Calculated properties

At the DFT (r2SCAN) level, cubic ZrTi16Fe15 (Fm-3m, cubic) shows an E_form of -0.1 eV per atom.
According to DFT (r2SCAN), DyTiSi (P4/nmm) (no spin) has an E_form of -0.7 eV per atom.
At the DFT (r2SCAN) level, monoclinic MgAu2F8 (P2_1/c, monoclinic) shows an E_form of -1.9 eV per atom.
At the DFT (r2SCAN) level, Nb4AlGeC2 (P-6m2) shows an E_form of -0.6 eV per atom.